DFT results

According to DFT-r2SCAN, Zr5Ru4Pt in P4/mmm has a Zr 4d partial density of states at the Fermi level per eV per Zr atom of 0.57, a Ru 4d partial density of states at the Fermi level per eV per Ru atom of 0.39 and a Pt 5d partial density of states at the Fermi level per eV per Pt atom of 0.72.
According to DFT-r2SCAN, Ti4CrAu3 in P4/mmm has a Ti 3d partial density of states at the Fermi level per eV per Ti atom of 0.85, a Cr 3d partial density of states at the Fermi level per eV per Cr atom of 0.70 and an Au 5d partial density of states at the Fermi level per eV per Au atom of 0.11.
According to DFT-r2SCAN, Ti7Pd in I4/mmm has a Ti 3d partial density of states at the Fermi level per eV per Ti atom of 0.61 and a Pd 4d partial density of states at the Fermi level per eV per Pd atom of 0.19.
At the DFT-r2SCAN level, Sc6CAs2 in P21/c shows a Sc 3d partial density of states at the Fermi level per eV per Sc atom of 0.73, a C 2p partial density of states at the Fermi level per eV per C atom of 0.078, an As 4s partial density of states at the Fermi level per eV per As atom of 0.006 and an As 4p partial density of states at the Fermi level per eV per As atom of 0.049.
At the DFT-r2SCAN level, Pd2Pt2Cu in R-3m shows a Pd 4d partial density of states at the Fermi level per eV per Pd atom of 0.99, a Pt 5d partial density of states at the Fermi level per eV per Pt atom of 1.45 and a Cu 3d partial density of states at the Fermi level per eV per Cu atom of 0.45.
According to DFT-r2SCAN, LiNiPa2S5 in Cmc21 has a Ni 3d partial density of states at the Fermi level per eV per Ni atom of 0.83, a Pa 6d partial density of states at the Fermi level per eV per Pa atom of 0.17, a Pa 5f partial density of states at the Fermi level per eV per Pa atom of 1.17 and a S 3p partial density of states at the Fermi level per eV per S atom of 0.13.
According to DFT-r2SCAN, chromium germanium carbide in R-3m has a Cr 3d partial density of states at the Fermi level per eV per Cr atom of 0.89, a Ge 4s partial density of states at the Fermi level per eV per Ge atom of 0.038, a Ge 4p partial density of states at the Fermi level per eV per Ge atom of 0.38 and a C 2p partial density of states at the Fermi level per eV per C atom of 0.093.
At the DFT-r2SCAN level, PrZn3 in Pnma shows a Pr 5d partial density of states at the Fermi level per eV per Pr atom of 1.30 and a Zn 3d partial density of states at the Fermi level per eV per Zn atom of 0.011.
According to DFT-r2SCAN, Ag2F3 in R-3c has an Ag 4d partial density of states at the Fermi level per eV per Ag atom of 0.99 and a F 2p partial density of states at the Fermi level per eV per F atom of 0.34.
At the DFT-r2SCAN level, Sc3PtIn2 in Cmmm shows a Sc 3d partial density of states at the Fermi level per eV per Sc atom of 0.86, a Pt 5d partial density of states at the Fermi level per eV per Pt atom of 0.22, an In 5s partial density of states at the Fermi level per eV per In atom of 0.037 and an In 5p partial density of states at the Fermi level per eV per In atom of 0.28.
At the DFT-r2SCAN level, DyFe5P3 in Pnma shows a Dy 5d partial density of states at the Fermi level per eV per Dy atom of 0.28, a Fe 3d partial density of states at the Fermi level per eV per Fe atom of 0.63 and a P 3p partial density of states at the Fermi level per eV per P atom of 0.15.
According to DFT-r2SCAN, Au7InGe2 in I4/mmm has an Au 5d partial density of states at the Fermi level per eV per Au atom of 0.12, an In 5s partial density of states at the Fermi level per eV per In atom of 0.18, an In 5p partial density of states at the Fermi level per eV per In atom of 0.48, a Ge 4s partial density of states at the Fermi level per eV per Ge atom of 0.12 and a Ge 4p partial density of states at the Fermi level per eV per Ge atom of 0.44.
According to DFT-r2SCAN, La2RhPd3P4 in P-4m2 has a La 5d partial density of states at the Fermi level per eV per La atom of 0.33, a La 4f partial density of states at the Fermi level per eV per La atom of 0.065, a Rh 4d partial density of states at the Fermi level per eV per Rh atom of 1.13, a Pd 4d partial density of states at the Fermi level per eV per Pd atom of 0.23 and a P 3p partial density of states at the Fermi level per eV per P atom of 0.28.
According to r2SCAN+U, SrCoO3 in Cmc21 has a Sr 4d partial density of states at the Fermi level per eV per Sr atom of 0.003, a Co 3d partial density of states at the Fermi level per eV per Co atom of 0.075 and an O 2p partial density of states at the Fermi level per eV per O atom of 0.13.
According to DFT-r2SCAN, Mg2Pt5CuB2 in P4/mbm has a Pt 5d partial density of states at the Fermi level per eV per Pt atom of 0.14, a Cu 3d partial density of states at the Fermi level per eV per Cu atom of 0.047 and a B 2p partial density of states at the Fermi level per eV per B atom of 0.15.
At the DFT-r2SCAN level, HfTiNi in Cmcm shows a Hf 5d partial density of states at the Fermi level per eV per Hf atom of 0.52, a Ti 3d partial density of states at the Fermi level per eV per Ti atom of 0.87 and a Ni 3d partial density of states at the Fermi level per eV per Ni atom of 0.44.